Simulation summary

CaIrF6 in R-3, (11-26) surface by r²SCAN => surface energy per unit area 0.5 J m-2
RhSbO₄ in I4₁md by r²SCAN+U => total magnetic moment per atom 0.0 μB/atom
α-C2S in P3̄m1 by r²SCAN => shear modulus G 48 GPa, modulus of elasticity 122 GPa [measured: Ca2SiO4 (phase not stated): Young's modulus = 140 GPa]
Cd₃Te₂S in P3m1, gap: HSE06, wavelength: 589, thickness: 500 by r²SCAN with spin-orbit coupling, by independent particles and with the shift to HSE06's gap => variation of the optical absorption onset with polarisation (SOC included) 0.30 eV, absorption coefficient at 589 nm with SOC 3.48 per μm, maximum theoretical photovoltaic efficiency of a 500 nm thick absorber layer including spin-orbit coupling 19.9 %, ε∞ (IPA+SOC) 6.89
OsGe₂ (osmium digermanide) in C2/m by r²SCAN => total magnetic moment per atom 0.0 μB/atom
CoTa2O6 in P42/mnm by r²SCAN+U => compression modulus 207 GPa
OsAs₄ in C222₁ by r²SCAN => theoretical electronic band gap 0.6 eV
Pd₄Cu in I4/m, start: r²SCAN by G0W0@r²SCAN => G0W0 electron lifetime at 2 eV 6.9 fs, electron IMFP at 2 eV (G0W0) 9.0 nm, quasihole lifetime at 2 eV from one-shot GW 1.7 fs, hole λ_inel (2 eV, G₀W₀) 0.4 nm, electron IMFP at 5 eV (G0W0) 2.8 nm
PbNi₂V₂O₈ (lead nickel vanadate) in I4₁cd by derived from displacements and Berry phases for the dielectric response (r²SCAN) => average polar-mode frequency ⟨ω⟩ 99 1/cm
Tm₄NiHg in F4̄3m, (100) face, no spin by r²SCAN => surface energy per unit area 1.3 J m-2
K₂TlGdI₆ in C2 by r²SCAN+rVV10 (remark: the magnetic order is undecided) => total magnetic moment per atom 0.7 μB/atom
LaPt₃Si in P4mm by anisotropic Eliashberg theory in r²SCAN => Tc (anisotropic Eliashberg, r2SCAN) 1.7 K [measured: superconducting temperature = 0.6 K]
Ag₂HgGeTe₃S in Cm, (001) face by r²SCAN => surface energy per unit area 0.2 J m-2
half-Heusler MgCuBi in F4̄3m, (110) face by GGA-PBEsol => work function φ 4.0 eV
Ca₄Cu in C2/m, (101̄) face by r²SCAN => surface energy per unit area 0.5 J m-2
Ba₃V₄O₁₃ in C2/c by GGA-PBEsol => E_f -2.8 eV per atom
Ga₄SnSb₂Se in I4̄ by r²SCAN+rVV10 => volume per atom 28 Å³/atom
ordered Mg₀.₅Zn₀.₅O in P3m1 by HSE => high-frequency dielectric constant ε∞ 3.19, minimum optical phonon frequency at q = 0 139 1/cm, maximum phonon frequency ω_max at Γ (with NAC) 672 1/cm
Ra2IrO5 in Pnma by Boltzmann equation in r²SCAN (remark: without scattering by spins) => ratio of the largest to the smallest principal lattice thermal conductivity at 300 K calculated with r2SCAN 2.18, smallest principal value of the lattice thermal conductivity tensor at 300 K calculated with the r²SCAN functional 1.08 W/mK, directionally averaged lattice thermal conductivity κL at 300 K from the r2SCAN phonon BTE 1.62 W/mK
Y₃Cu₃Sb₄ in I4̄3d by r²SCAN0 => theoretical direct band gap 1.32 eV, theoretical band gap with SOC 1.13 eV, mass per unit volume 7.19 g cm⁻³, E_compound − E_competing phases -15 meV atom⁻¹
Te₂SeO₇ in Pmn2₁ by HSE06+D3 => total magnetic moment per atom 0.0 μB/atom
Mg2PbGeP4 in I-4 by r²SCAN => theoretical electronic band gap 1.1 eV
HfTa₃C₂ in P3̄m1 by r²SCAN => mean imaginary relative permittivity ε″ due to interband transitions in the 800–2500 nm range 26.4, ⟨σ_abs⟩/V over the 700–1350 nm band for a small sphere in H₂O 5.49 μm² per μm³, ⟨σ_abs⟩/V over the 400–700 nm band for a small sphere in H₂O 12.8 μm² per μm³
Sr₃Nb₄O₁₂ in Im3̄m by r²SCAN => shear modulus G 102 GPa, modulus of elasticity 255 GPa
RaAg₂GeS₄ in I4̄2m by r²SCAN+rVV10, harmonic => lowest cell-doubling phonon frequency (r2SCAN, negative if imaginary) 20 1/cm, maximum Γ-point phonon frequency ω_max (r²SCAN, no non-analytic term correction) 391 1/cm, minimum optical phonon frequency at q = 0 (r2SCAN, imaginary given as negative) 7 1/cm, r²SCAN maximum phonon frequency ω_max 411 1/cm
MgZrO₃ (magnesium zirconate) in R3c by HSE => theoretical electronic band gap 6.5 eV
Ra₃MoO₆ in Fm3̄m by r²SCAN => high-frequency dielectric constant ε∞ (r2SCAN) 4.45
CuCd₂BS₄ in I4̄ by r²SCAN => mass per unit volume 4.67 g cm⁻³, E_compound − E_competing phases 40 meV atom⁻¹, cohesion energy 3.59 eV per atom
Cu₄MnSe₄ in I4̄2m, temperature: 300 by Boltzmann equation in the hybrid HSE06 (remark: without scattering by electrons or spins, k-mesh untested; metallic, and in good metals electrons carry most of the heat; the lattice part leaves out scattering by electrons, so may be too high) => average lattice thermal conductivity at 300 K from the Boltzmann transport equation (HSE06) 2.20 W/mK, lattice contribution to the thermal conductivity at 300 K, minimized over direction (Boltzmann equation, HSE06 hybrid functional) 1.99 W/mK, κL anisotropy (max/min) at 300 K from the HSE06 phonon BTE 1.16
Li2SnSeS2 in Cmc21 by r²SCAN+rVV10 => highest principal lattice thermal conductivity (LTC) at 300 K from an r2SCAN phonon BTE calculation 6.89 W/mK
Ba₂La₂O₅ in Pbam by r²SCAN => mass per unit volume 5.76 g cm⁻³, E_compound − E_competing phases 58 meV atom⁻¹, cohesion energy 6.13 eV per atom
Ti5Si4 in P41212, (210) surface by r²SCAN => surface energy per unit area 2.1 J m-2